Relaxed structures from a DFT study of Ca on Ga's site next to a vacancy of N in GaN (P63mc)

They can include metastable forms and reference structures, such as a clean host or a free molecule. Learned potentials proposed many of the starting structures, and made any amorphous part.

A periodic cell (CaGa149N149, charge +2), relaxed in HSE06:
299
Lattice="15.9242 0 0 -7.9621 13.7908 0 0 0 15.534" pbc="T T T"
Ga 6.45 1.847 0.006
Ga 9.564 1.843 0
Ga 7.974 4.603 0
Ga 1.562 4.661 0.013
Ga 4.812 4.659 0.005
Ga -3.183 7.345 0
Ga 9.555 7.341 0
Ga 3.183 7.378 0.005
Ga 6.373 7.354 0
Ga -4.744 10.04 0.006
Ga -1.582 10.11 0
Ga 4.757 10.104 0.005
Ga 7.926 10.052 0.005
Ga -3.161 12.858 0.031
Ga 0.009 12.864 0
Ga 6.3 12.866 0.013
Ga 3.584 2.059 0.159
Ga -6.361 12.416 0.159
N 4.772 4.594 1.95
N 7.96 4.597 1.949
N 11.146 4.598 1.947
N -0.002 7.357 1.947
N 6.37 7.355 1.948
N 9.553 7.357 1.949
N 1.591 10.114 1.949
N 7.962 10.119 1.95
N 3.183 12.872 1.947
N 3.194 1.839 1.972
N 6.366 1.837 1.951
N 9.552 1.841 1.951
N 12.742 1.837 1.95
N -1.59 4.596 1.95
N 1.592 4.604 1.96
N -3.187 7.356 1.951
N 3.186 7.357 1.954
N -4.778 10.118 1.951
N -1.594 10.114 1.95
N 4.776 10.111 1.954
N -6.365 12.864 1.972
N -3.183 12.871 1.969
N -0.001 12.873 1.95
N 6.363 12.868 1.96
N 0.023 1.825 2.055
Ga 4.81 0.899 2.639
Ga 7.976 0.916 2.595
Ga 11.152 0.921 2.585
Ga 14.341 0.933 2.597
Ga -0.007 3.663 2.597
Ga 3.17 3.722 2.631
Ga 6.376 3.683 2.596
Ga 9.558 3.679 2.587
Ga 12.742 3.676 2.582
Ga -1.591 6.431 2.585
Ga 1.587 6.448 2.594
Ga 4.776 6.447 2.595
Ga 7.963 6.435 2.59
Ga 11.148 6.432 2.587
Ga -3.175 9.184 2.595
Ga 0.002 9.192 2.587
Ga 3.181 9.196 2.593
Ga 6.359 9.19 2.595
Ga 9.553 9.186 2.596
Ga -4.743 11.934 2.639
Ga -1.574 11.942 2.599
Ga 7.917 11.943 2.631
Ga 1.596 11.951 2.587
Ga 4.764 11.951 2.594
Ga 1.574 0.93 2.652
N 7.962 0.919 4.542
N 11.145 0.919 4.538
N 6.37 3.678 4.541
N 9.553 3.678 4.537
N 12.739 3.678 4.537
N -1.593 6.438 4.538
N 1.593 6.439 4.543
N 4.777 6.436 4.541
N 7.961 6.436 4.539
N 11.146 6.437 4.537
N -3.185 9.195 4.542
N -0.001 9.195 4.538
N 3.184 9.195 4.541
N 6.37 9.194 4.541
N 9.554 9.194 4.541
N 4.775 11.95 4.543
N -1.591 11.951 4.545
N 1.591 11.952 4.538
N 1.614 0.907 4.582
N 4.781 0.919 4.567
N 14.327 0.915 4.561
N 0.002 3.684 4.561
N 3.185 3.675 4.563
N -4.776 11.949 4.567
N 7.965 11.954 4.563
Ga -0.005 1.842 5.177
Ga 3.192 1.841 5.212
Ga 6.384 1.845 5.187
Ga 9.558 1.841 5.174
Ga 12.734 1.841 5.175
Ga -1.597 4.6 5.175
Ga 1.583 4.607 5.187
Ga 4.785 4.603 5.184
Ga 7.967 4.599 5.177
Ga 11.148 4.597 5.171
Ga -3.185 7.351 5.174
Ga -0.003 7.357 5.175
Ga 3.184 7.359 5.178
Ga 6.371 7.354 5.178
Ga 9.555 7.35 5.177
Ga -4.776 10.098 5.187
Ga -1.589 10.109 5.18
Ga 1.591 10.114 5.176
Ga 4.774 10.113 5.178
Ga 7.961 10.103 5.184
Ga -6.368 12.865 5.212
Ga -3.173 12.865 5.196
Ga 0.005 12.871 5.18
Ga 3.181 12.873 5.175
Ga 6.356 12.874 5.187
N 0.004 1.836 7.15
N 6.375 1.842 7.134
N 9.553 1.841 7.126
N 12.735 1.841 7.129
N -1.596 4.6 7.129
N 1.593 4.603 7.137
N 4.783 4.6 7.131
N 7.962 4.598 7.128
N 11.144 4.599 7.123
N -3.187 7.355 7.126
N -0.001 7.358 7.126
N 3.186 7.356 7.128
N 6.371 7.355 7.129
N 9.554 7.355 7.128
N -4.777 10.107 7.134
N -1.593 10.113 7.131
N 1.591 10.114 7.127
N 4.777 10.112 7.128
N 7.962 10.107 7.131
N -3.18 12.869 7.14
N 0 12.872 7.131
N 3.182 12.871 7.126
N 6.365 12.868 7.137
N 3.185 1.838 7.168
N -6.368 12.872 7.168
Ga 1.587 0.923 7.784
Ga 4.795 0.915 7.761
Ga 7.97 0.919 7.765
Ga 11.143 0.919 7.758
Ga 14.319 0.919 7.753
Ga -0.005 3.689 7.753
Ga 3.189 3.697 7.756
Ga 6.375 3.682 7.767
Ga 9.556 3.679 7.761
Ga 12.734 3.681 7.757
Ga -1.594 6.44 7.758
Ga 1.591 6.447 7.761
Ga 4.778 6.442 7.763
Ga 7.963 6.435 7.763
Ga 11.147 6.434 7.761
Ga -3.18 9.188 7.765
Ga 0.002 9.194 7.763
Ga 3.182 9.195 7.761
Ga 6.365 9.19 7.763
Ga 9.554 9.187 7.767
Ga -4.764 11.939 7.761
Ga -1.582 11.946 7.768
Ga 4.767 11.948 7.761
Ga 7.947 11.939 7.756
Ga 1.593 11.951 7.763
N 4.799 0.912 9.717
N 7.966 0.918 9.718
N 11.139 0.916 9.71
N 14.315 0.916 9.715
N -0.005 3.694 9.715
N 3.192 3.699 9.711
N 6.371 3.679 9.721
N 9.554 3.678 9.715
N 12.734 3.681 9.707
N -1.593 6.444 9.71
N 1.591 6.444 9.712
N 4.777 6.441 9.717
N 7.962 6.436 9.717
N 11.146 6.436 9.715
N -3.181 9.192 9.718
N 0 9.195 9.716
N 3.182 9.196 9.713
N 6.365 9.191 9.717
N 9.554 9.192 9.721
N -4.76 11.937 9.717
N 4.769 11.949 9.712
N 7.947 11.935 9.711
N -1.589 11.95 9.721
N 1.591 11.951 9.716
N 1.589 0.922 9.813
Ga 9.557 1.841 10.349
Ga 12.715 1.847 10.341
Ga -0.068 1.878 10.313
Ga 3.247 1.877 10.282
Ga -1.612 4.614 10.341
Ga 1.593 4.616 10.339
Ga 11.144 4.599 10.35
Ga -3.186 7.352 10.349
Ga 3.183 7.362 10.347
Ga 6.371 7.354 10.348
Ga 4.771 10.111 10.347
Ga -6.372 12.798 10.282
Ga -3.171 12.864 10.35
Ga 6.354 12.862 10.339
Ga 6.392 1.844 10.351
Ga 4.791 4.613 10.35
Ga 7.968 4.599 10.351
Ga 9.556 7.349 10.351
Ga -0.003 7.359 10.351
Ga -4.771 10.092 10.351
Ga -1.588 10.109 10.351
Ga 1.592 10.114 10.35
Ga 7.955 10.094 10.35
Ga 0.006 12.87 10.351
Ga 3.18 12.872 10.351
Ga 1.599 0.916 12.343
N 6.372 1.841 12.31
N 9.551 1.842 12.301
N 12.721 1.847 12.284
N 3.215 1.855 12.294
N -1.609 4.608 12.284
N 1.606 4.61 12.286
N 4.78 4.599 12.31
N 7.961 4.598 12.307
N 11.143 4.599 12.303
N -3.189 7.356 12.301
N -0.003 7.356 12.305
N 3.187 7.36 12.3
N 6.371 7.354 12.303
N 9.553 7.355 12.307
N -4.778 10.11 12.31
N -1.594 10.115 12.306
N 1.591 10.114 12.303
N 4.774 10.109 12.3
N 7.962 10.11 12.31
N -6.369 12.838 12.294
N -3.187 12.873 12.313
N -0.002 12.872 12.306
N 3.183 12.873 12.305
N 6.365 12.853 12.286
N -0.023 1.852 12.354
Ga 4.8 0.912 12.923
Ga 7.974 0.917 12.933
Ga 11.139 0.922 12.944
Ga 14.259 0.887 12.941
Ga 3.182 3.705 12.919
Ga 6.376 3.683 12.938
Ga 9.557 3.679 12.94
Ga 12.735 3.68 12.941
Ga -0.008 3.757 12.941
Ga -1.598 6.442 12.944
Ga 4.776 6.448 12.93
Ga 7.963 6.436 12.938
Ga 11.147 6.433 12.94
Ga 1.594 6.453 12.94
Ga -3.177 9.185 12.933
Ga 0.002 9.194 12.94
Ga 3.18 9.197 12.938
Ga 6.358 9.189 12.93
Ga 9.553 9.185 12.938
Ga -4.76 11.936 12.923
Ga -1.581 11.946 12.942
Ga 4.763 11.942 12.94
Ga 7.937 11.941 12.919
Ga 1.593 11.95 12.94
N 14.208 0.832 14.843
N 0.014 3.829 14.843
N 4.796 0.905 14.89
N 7.974 0.91 14.888
N 11.125 0.919 14.893
N 3.169 3.685 14.889
N 6.363 3.677 14.9
N 9.552 3.679 14.894
N 12.741 3.677 14.891
N 7.959 6.438 14.893
N 11.144 6.438 14.894
N -1.603 6.455 14.893
N 1.61 6.473 14.891
N 4.775 6.453 14.887
N -3.171 9.188 14.888
N 0 9.2 14.892
N 3.179 9.197 14.891
N 6.353 9.187 14.887
N 9.552 9.2 14.9
N -4.755 11.943 14.89
N 1.587 11.949 14.892
N 4.753 11.918 14.891
N -1.597 11.955 14.899
N 7.947 11.962 14.889
Ca 0.248 1.696 15.35
Ga 12.735 1.83 15.527
Ga -1.587 4.605 15.527
Ga 11.153 4.594 15.529
Ga -0.006 7.362 15.527
Ga 1.591 10.114 15.531
Ga 3.176 12.874 15.527

A periodic cell (CaGa149N149, charge +1, net moment 1 μB), relaxed in HSE06:
299
Lattice="15.9242 0 0 -7.9621 13.7908 0 0 0 15.534" pbc="T T T"
Ga 6.414 1.846 0.006
Ga 9.55 1.843 0.001
Ga 4.791 4.62 0.004
Ga 7.966 4.602 -0.001
Ga 1.57 4.654 0.006
Ga 9.552 7.349 -0.001
Ga -3.191 7.357 0.001
Ga 3.189 7.372 0.005
Ga 6.372 7.354 0
Ga -4.761 10.071 0.006
Ga -1.585 10.109 -0.001
Ga 4.765 10.102 0.005
Ga 7.949 10.09 0.005
Ga -3.159 12.856 0.015
Ga 0.008 12.868 -0.001
Ga 6.309 12.862 0.006
Ga 3.391 1.916 0.068
Ga -6.333 12.654 0.069
N -0.001 7.356 1.949
N 3.183 12.872 1.949
N 3.186 1.834 1.96
N 6.367 1.838 1.953
N 9.55 1.841 1.953
N 12.736 1.839 1.953
N -1.594 4.6 1.953
N 1.592 4.604 1.957
N 4.773 4.594 1.951
N 7.958 4.598 1.951
N 11.144 4.599 1.95
N -3.189 7.358 1.953
N 3.187 7.357 1.955
N 6.369 7.355 1.95
N 9.552 7.358 1.951
N -4.778 10.116 1.953
N -1.593 10.113 1.951
N 1.592 10.114 1.95
N 4.776 10.111 1.955
N 7.962 10.119 1.951
N -6.365 12.872 1.96
N -3.183 12.87 1.958
N 0 12.872 1.951
N 6.364 12.869 1.957
N 0.012 1.832 2.094
Ga 1.579 0.927 2.646
Ga 4.796 0.907 2.614
Ga 7.969 0.918 2.593
Ga 11.148 0.922 2.587
Ga 14.334 0.93 2.604
Ga -0.007 3.67 2.604
Ga 3.173 3.701 2.606
Ga 6.371 3.681 2.592
Ga 9.555 3.679 2.588
Ga 12.741 3.677 2.584
Ga -1.594 6.434 2.587
Ga 1.589 6.443 2.592
Ga 4.776 6.441 2.591
Ga 7.962 6.436 2.589
Ga 11.146 6.434 2.588
Ga -3.18 9.189 2.593
Ga 0.002 9.192 2.587
Ga 3.183 9.195 2.592
Ga 6.364 9.192 2.591
Ga 9.553 9.191 2.592
Ga -4.757 11.942 2.615
Ga -1.58 11.945 2.593
Ga 1.595 11.951 2.587
Ga 4.77 11.951 2.592
Ga 7.936 11.95 2.606
N 7.961 0.919 4.542
N 11.143 0.919 4.541
N 6.369 3.678 4.541
N 9.552 3.679 4.539
N 12.738 3.678 4.542
N -1.594 6.439 4.541
N 1.594 6.439 4.544
N 4.778 6.436 4.541
N 7.961 6.436 4.54
N 11.145 6.437 4.539
N -3.185 9.195 4.542
N 0 9.195 4.539
N 3.184 9.194 4.542
N 6.37 9.194 4.541
N 9.554 9.194 4.541
N 4.775 11.949 4.544
N -1.592 11.952 4.542
N 1.592 11.952 4.539
N 1.612 0.909 4.583
N 4.78 0.919 4.553
N 14.32 0.913 4.567
N 0 3.691 4.566
N 3.184 3.675 4.551
N -4.776 11.95 4.553
N 7.964 11.955 4.551
Ga -0.005 1.842 5.169
Ga 3.192 1.841 5.201
Ga 6.378 1.843 5.181
Ga 9.556 1.841 5.175
Ga 12.734 1.84 5.18
Ga -1.596 4.601 5.18
Ga 1.588 4.604 5.186
Ga 4.78 4.6 5.178
Ga 7.964 4.598 5.176
Ga 11.147 4.597 5.173
Ga -3.186 7.353 5.175
Ga -0.002 7.357 5.175
Ga 3.185 7.357 5.177
Ga 6.37 7.355 5.177
Ga 9.554 7.353 5.177
Ga -4.776 10.105 5.181
Ga -1.59 10.111 5.178
Ga 1.592 10.114 5.176
Ga 4.775 10.112 5.177
Ga 7.961 10.109 5.178
Ga -6.368 12.865 5.201
Ga -3.178 12.868 5.185
Ga 0.004 12.871 5.178
Ga 3.183 12.872 5.175
Ga 6.361 12.872 5.186
N 0.002 1.838 7.138
N 6.373 1.841 7.131
N 9.554 1.84 7.127
N 12.736 1.84 7.135
N -1.595 4.599 7.135
N 1.594 4.6 7.139
N 4.781 4.599 7.129
N 7.962 4.598 7.129
N 11.144 4.599 7.125
N -3.187 7.355 7.127
N 0 7.357 7.127
N 3.187 7.356 7.129
N 6.37 7.355 7.129
N 9.554 7.355 7.129
N -4.777 10.11 7.131
N -1.592 10.113 7.13
N 1.592 10.114 7.128
N 4.778 10.112 7.129
N 7.962 10.109 7.129
N -3.181 12.869 7.134
N 0.001 12.871 7.129
N 3.183 12.871 7.127
N 6.368 12.869 7.139
N 3.188 1.839 7.154
N -6.368 12.869 7.154
Ga 1.588 0.922 7.77
Ga 4.789 0.916 7.761
Ga 7.967 0.919 7.763
Ga 11.144 0.918 7.761
Ga 14.328 0.921 7.76
Ga -0.003 3.681 7.76
Ga 3.189 3.689 7.76
Ga 6.373 3.68 7.765
Ga 9.555 3.679 7.762
Ga 12.734 3.681 7.76
Ga -1.593 6.439 7.761
Ga 1.592 6.443 7.762
Ga 4.778 6.439 7.764
Ga 7.963 6.436 7.764
Ga 11.147 6.435 7.762
Ga -3.182 9.19 7.763
Ga 0.002 9.193 7.764
Ga 3.184 9.195 7.762
Ga 6.367 9.192 7.764
Ga 9.554 9.19 7.765
Ga -4.768 11.943 7.762
Ga -1.585 11.948 7.765
Ga 4.771 11.949 7.762
Ga 7.955 11.943 7.76
Ga 1.594 11.951 7.764
N 4.791 0.914 9.717
N 7.965 0.918 9.717
N 11.142 0.916 9.712
N 14.328 0.919 9.724
N -0.002 3.681 9.724
N 3.192 3.688 9.714
N 6.371 3.679 9.719
N 9.554 3.678 9.716
N 12.734 3.681 9.71
N -1.592 6.442 9.712
N 1.592 6.442 9.714
N 4.778 6.438 9.717
N 7.962 6.436 9.718
N 11.146 6.436 9.716
N -3.182 9.192 9.717
N 0.002 9.194 9.717
N 3.184 9.194 9.715
N 6.369 9.192 9.718
N 9.555 9.193 9.719
N -4.765 11.943 9.717
N -1.588 11.95 9.718
N 4.772 11.949 9.714
N 7.957 11.941 9.714
N 1.593 11.951 9.717
N 1.591 0.92 9.759
Ga 6.384 1.842 10.349
Ga 12.724 1.846 10.342
Ga -0.028 1.855 10.342
Ga 3.218 1.857 10.301
Ga -1.605 4.607 10.342
Ga 1.595 4.609 10.341
Ga -4.773 10.099 10.349
Ga 4.774 10.112 10.35
Ga -6.368 12.834 10.301
Ga -3.173 12.865 10.347
Ga 6.361 12.863 10.341
Ga 9.557 1.84 10.35
Ga 4.786 4.605 10.352
Ga 7.966 4.598 10.352
Ga 11.145 4.598 10.353
Ga -3.185 7.353 10.35
Ga -0.001 7.357 10.353
Ga 3.185 7.359 10.35
Ga 6.371 7.355 10.351
Ga 9.555 7.351 10.352
Ga -1.588 10.109 10.351
Ga 1.593 10.113 10.352
Ga 7.959 10.102 10.352
Ga 0.006 12.87 10.351
Ga 3.183 12.872 10.353
N 3.217 1.848 12.294
N 6.376 1.841 12.306
N 9.552 1.842 12.302
N 12.722 1.848 12.285
N -1.609 4.607 12.285
N 1.608 4.608 12.286
N 4.779 4.597 12.31
N 7.961 4.598 12.307
N 11.143 4.6 12.305
N -3.189 7.356 12.302
N -0.001 7.354 12.306
N 3.189 7.358 12.302
N 6.371 7.355 12.306
N 9.553 7.356 12.307
N -4.776 10.107 12.306
N -1.592 10.112 12.306
N 1.593 10.113 12.305
N 4.777 10.109 12.302
N 7.964 10.112 12.31
N -6.361 12.839 12.294
N -3.18 12.869 12.306
N 0.002 12.872 12.306
N 3.186 12.873 12.306
N 6.368 12.852 12.286
N -0.004 1.841 12.371
Ga 1.622 0.903 12.603
Ga 4.806 0.909 12.927
Ga 7.972 0.918 12.938
Ga 11.14 0.922 12.946
Ga 14.264 0.887 12.943
Ga 3.182 3.697 12.93
Ga 6.375 3.681 12.941
Ga 9.555 3.679 12.942
Ga 12.736 3.68 12.943
Ga -0.006 3.752 12.943
Ga -1.598 6.44 12.946
Ga 1.596 6.448 12.943
Ga 4.777 6.442 12.938
Ga 7.962 6.436 12.94
Ga 11.146 6.435 12.942
Ga -3.179 9.187 12.938
Ga 0.003 9.192 12.942
Ga 3.184 9.195 12.941
Ga 6.364 9.191 12.938
Ga 9.554 9.188 12.941
Ga -4.754 11.933 12.927
Ga -1.579 11.945 12.941
Ga 4.768 11.942 12.943
Ga 7.944 11.945 12.93
Ga 1.596 11.95 12.942
N 14.174 0.824 14.838
N 0.004 3.862 14.838
N 4.807 0.902 14.886
N 7.963 0.914 14.892
N 11.111 0.919 14.895
N 3.166 3.666 14.892
N 6.364 3.677 14.898
N 9.548 3.681 14.896
N 12.736 3.68 14.894
N 4.776 6.439 14.894
N 7.959 6.438 14.894
N 11.141 6.44 14.896
N -1.61 6.467 14.895
N 1.613 6.475 14.893
N -3.18 9.196 14.892
N 0.001 9.199 14.894
N 3.183 9.195 14.893
N 6.366 9.194 14.894
N 9.552 9.199 14.898
N -4.747 11.935 14.886
N -1.588 11.95 14.895
N 1.589 11.949 14.894
N 4.753 11.915 14.893
N 7.963 11.975 14.892
Ca 0.189 1.73 15.389
Ga 12.72 1.83 15.528
Ga -1.594 4.619 15.528
Ga 11.148 4.596 15.531
Ga -0.004 7.36 15.527
Ga 1.593 10.113 15.531
Ga 3.179 12.873 15.527

A periodic cell (CaGa149N149), relaxed in HSE06:
299
Lattice="15.9242 0 0 -7.9621 13.7908 0 0 0 15.534" pbc="T T T"
Ga 0.001 1.843 -0.001
Ga 9.552 1.843 -0.001
Ga 12.739 1.842 -0.001
Ga -3.186 7.356 0.003
Ga -0.002 7.358 0.003
Ga 3.189 7.363 0.023
Ga 6.364 7.363 0.023
Ga 9.555 7.358 0.003
Ga 1.592 10.118 0
Ga 4.776 10.115 -0.001
Ga 7.961 10.118 0
Ga -6.369 12.873 0.002
Ga -3.186 12.866 0
Ga -0.003 12.873 0.002
Ga 3.184 12.876 -0.001
Ga 6.369 12.876 -0.001
Ga 4.776 4.611 0.052
N 3.184 1.841 1.949
N 6.369 1.841 1.949
N 1.598 4.597 1.949
N 7.955 4.597 1.949
N 0 1.841 1.951
N 9.553 1.841 1.951
N 12.739 1.841 1.952
N -1.592 4.597 1.951
N 4.776 4.579 1.995
N 11.145 4.597 1.951
N -3.186 7.356 1.955
N -0.003 7.355 1.956
N 3.169 7.367 1.984
N 6.384 7.367 1.984
N 9.556 7.355 1.956
N -4.777 10.114 1.951
N -1.594 10.114 1.951
N 1.589 10.119 1.956
N 4.776 10.116 1.958
N 7.964 10.119 1.956
N -6.368 12.874 1.953
N -3.186 12.872 1.952
N -0.003 12.874 1.953
N 3.184 12.875 1.952
N 6.369 12.875 1.952
Ga 1.591 0.92 2.586
Ga 4.776 0.919 2.585
Ga 7.962 0.92 2.586
Ga 11.146 0.921 2.587
Ga 14.331 0.921 2.587
Ga 0.002 3.68 2.584
Ga 3.181 3.674 2.605
Ga 6.372 3.674 2.605
Ga 9.551 3.68 2.584
Ga 12.739 3.679 2.587
Ga -1.594 6.436 2.588
Ga 1.59 6.438 2.597
Ga 4.776 6.443 2.576
Ga 7.963 6.438 2.597
Ga 11.147 6.436 2.588
Ga -3.186 9.195 2.588
Ga -0.001 9.195 2.587
Ga 3.181 9.2 2.599
Ga 6.372 9.2 2.599
Ga 9.554 9.195 2.587
Ga -4.778 11.951 2.587
Ga -1.593 11.951 2.587
Ga 1.592 11.955 2.587
Ga 4.776 11.954 2.586
Ga 7.961 11.955 2.587
N 1.591 0.919 4.539
N 4.776 0.917 4.539
N 7.962 0.919 4.539
N 11.146 0.921 4.54
N 14.331 0.921 4.54
N -0.001 3.677 4.538
N 9.554 3.677 4.538
N 12.739 3.678 4.54
N -1.594 6.434 4.541
N 4.776 6.434 4.545
N 11.147 6.434 4.541
N -3.186 9.193 4.541
N -0.002 9.194 4.54
N 9.554 9.194 4.54
N -4.778 11.95 4.54
N -1.593 11.95 4.54
N 1.592 11.953 4.54
N 4.776 11.956 4.539
N 7.961 11.953 4.54
N 3.182 3.674 4.556
N 6.371 3.674 4.557
N 1.591 6.433 4.553
N 7.962 6.433 4.553
N 3.184 9.195 4.553
N 6.369 9.195 4.553
Ga -0.002 1.839 5.174
Ga 3.183 1.833 5.176
Ga 6.37 1.833 5.176
Ga 9.555 1.839 5.174
Ga 12.739 1.839 5.176
Ga -1.593 4.596 5.175
Ga 1.587 4.595 5.179
Ga 4.776 4.602 5.18
Ga 7.966 4.595 5.179
Ga 11.146 4.596 5.175
Ga -3.186 7.354 5.175
Ga -0.003 7.356 5.176
Ga 3.189 7.353 5.183
Ga 6.364 7.353 5.183
Ga 9.556 7.356 5.176
Ga -4.778 10.111 5.176
Ga -1.593 10.111 5.176
Ga 1.59 10.114 5.176
Ga 4.776 10.118 5.177
Ga 7.963 10.114 5.176
Ga -6.371 12.869 5.174
Ga -3.186 12.867 5.173
Ga 0 12.869 5.174
Ga 3.184 12.872 5.176
Ga 6.368 12.872 5.176
N -0.001 1.838 7.128
N 3.184 1.829 7.13
N 6.369 1.829 7.13
N 9.554 1.838 7.128
N 12.739 1.839 7.13
N -1.593 4.595 7.129
N 1.589 4.591 7.131
N 4.776 4.596 7.147
N 7.964 4.591 7.131
N 11.146 4.595 7.129
N 3.192 7.348 7.147
N 6.361 7.348 7.147
N -3.186 7.353 7.128
N -0.004 7.355 7.126
N 9.557 7.355 7.126
N -4.778 10.11 7.129
N -1.593 10.11 7.129
N 1.588 10.113 7.127
N 4.776 10.119 7.124
N 7.964 10.113 7.127
N -6.371 12.867 7.127
N -3.186 12.864 7.127
N -0.001 12.867 7.127
N 3.184 12.872 7.129
N 6.369 12.872 7.129
Ga 3.178 3.667 7.748
Ga 6.375 3.667 7.748
Ga 1.586 0.912 7.761
Ga 4.776 0.908 7.759
Ga 7.966 0.912 7.761
Ga 11.147 0.918 7.765
Ga 14.33 0.918 7.765
Ga -0.004 3.675 7.767
Ga 9.556 3.675 7.767
Ga 12.739 3.677 7.765
Ga -1.594 6.435 7.764
Ga 1.585 6.433 7.758
Ga 4.776 6.43 7.803
Ga 7.968 6.433 7.758
Ga 11.147 6.435 7.764
Ga -3.186 9.191 7.765
Ga 0 9.192 7.767
Ga 3.185 9.201 7.758
Ga 6.368 9.201 7.758
Ga 9.553 9.192 7.767
Ga -4.78 11.946 7.763
Ga -1.592 11.946 7.763
Ga 1.593 11.95 7.764
Ga 4.776 11.953 7.767
Ga 7.96 11.95 7.764
N 1.585 0.91 9.713
N 4.776 0.905 9.713
N 7.968 0.91 9.713
N 11.146 0.921 9.718
N 14.331 0.921 9.718
N 0.001 3.675 9.722
N 3.173 3.651 9.713
N 6.38 3.651 9.713
N 9.552 3.675 9.722
N 12.739 3.677 9.72
N -1.597 6.432 9.715
N 1.575 6.425 9.7
N 7.978 6.425 9.7
N 11.15 6.432 9.715
N -3.186 9.191 9.718
N 0.002 9.191 9.719
N 3.186 9.21 9.699
N 6.367 9.21 9.699
N 9.551 9.191 9.719
N -4.78 11.946 9.716
N -1.591 11.946 9.716
N 1.593 11.954 9.715
N 4.776 11.957 9.719
N 7.959 11.954 9.715
N 4.776 6.406 9.814
Ga 3.179 1.807 10.342
Ga 6.374 1.807 10.342
Ga 4.776 4.52 10.307
Ga 1.59 4.601 10.349
Ga 7.962 4.601 10.349
Ga -0.002 1.836 10.354
Ga 9.555 1.836 10.354
Ga 12.739 1.839 10.354
Ga -1.593 4.597 10.354
Ga 11.146 4.597 10.354
Ga -3.186 7.352 10.355
Ga -0.008 7.352 10.357
Ga 3.133 7.385 10.357
Ga 6.419 7.385 10.357
Ga 9.561 7.352 10.357
Ga -4.779 10.107 10.355
Ga -1.592 10.107 10.355
Ga 1.593 10.117 10.36
Ga 4.776 10.115 10.357
Ga 7.96 10.117 10.36
Ga -6.374 12.863 10.353
Ga -3.186 12.855 10.351
Ga 0.002 12.863 10.353
Ga 3.184 12.872 10.356
Ga 6.368 12.872 10.356
N 3.002 7.467 12.247
N 6.551 7.467 12.247
N 0.005 1.844 12.308
N 3.187 1.803 12.294
N 6.366 1.803 12.294
N 9.548 1.844 12.308
N 12.739 1.843 12.307
N -1.585 4.594 12.309
N 1.638 4.602 12.306
N 7.915 4.602 12.306
N 11.138 4.594 12.309
N -3.186 7.354 12.306
N -0.046 7.356 12.306
N 9.599 7.356 12.306
N -4.774 10.112 12.307
N -1.597 10.112 12.307
N 4.776 10.123 12.31
N 1.568 10.155 12.308
N 7.985 10.155 12.308
N -6.363 12.877 12.306
N -3.186 12.856 12.304
N -0.008 12.877 12.306
N 3.183 12.882 12.309
N 6.37 12.882 12.309
Ca 4.776 6.293 12.837
Ga 1.583 0.91 12.947
Ga 4.776 0.888 12.944
Ga 7.97 0.91 12.947
Ga 11.147 0.926 12.944
Ga 14.33 0.926 12.944
Ga 3.208 3.615 12.919
Ga 6.345 3.614 12.919
Ga 0.013 3.68 12.945
Ga 9.54 3.68 12.945
Ga 12.739 3.677 12.944
Ga -1.607 6.435 12.95
Ga 11.16 6.435 12.95
Ga 1.557 6.471 12.944
Ga 7.995 6.471 12.944
Ga -3.186 9.191 12.943
Ga -0.001 9.197 12.94
Ga 3.159 9.219 12.942
Ga 6.394 9.219 12.942
Ga 9.554 9.197 12.94
Ga -4.78 11.945 12.943
Ga -1.591 11.945 12.943
Ga 1.586 11.969 12.948
Ga 4.776 11.957 12.944
Ga 7.966 11.969 12.948
N 1.595 0.924 14.897
N 4.776 0.916 14.893
N 7.958 0.924 14.897
N 11.144 0.926 14.897
N 14.333 0.926 14.897
N 0.007 3.682 14.895
N 3.203 3.683 14.874
N 6.35 3.683 14.874
N 9.545 3.682 14.895
N 12.739 3.68 14.896
N -1.596 6.436 14.902
N 1.588 6.442 14.901
N 7.965 6.442 14.901
N 11.149 6.436 14.902
N -3.186 9.194 14.897
N 0 9.196 14.897
N 3.181 9.204 14.903
N 6.372 9.204 14.903
N 9.553 9.196 14.897
N -4.778 11.953 14.897
N -1.593 11.953 14.897
N 1.589 11.962 14.901
N 4.776 11.959 14.899
N 7.964 11.962 14.901
N 4.776 6.437 15.072
Ga 3.188 1.839 15.531
Ga 6.364 1.839 15.532
Ga -1.591 4.599 15.532
Ga 1.599 4.608 15.524
Ga 7.954 4.608 15.524
Ga 11.144 4.599 15.532
Ga -4.779 10.112 15.531
Ga -1.592 10.112 15.531
